Calculated properties

| crystal | symmetry | case | theory | result |
|---|---|---|---|---|
| α-Al2O3 | R-3c | N on O's site next to Zn on Al's site, charge 0, spin 1, about C1 symmetry | DD-PBE0 on HSE06 geometries | integrated spin density summed over all Al sites 0.02 electrons; integrated spin density summed over all N sites 1.59 electrons; integrated spin density summed over all O sites 0.35 electrons; integrated spin density summed over all Zn sites 0.03 electrons |
| 2H-AlN | - | O–Si defect pair (O_N–Si_Al), net charge -1, electron spin 1/2, roughly Cs local symmetry | PBEsol on HSE06 geometries | integrated spin density summed over all Al sites 0.42 electrons; integrated spin density summed over all N sites 0.30 electrons; integrated spin density summed over all O sites 0.02 electrons; integrated spin density summed over all Si sites 0.25 electrons |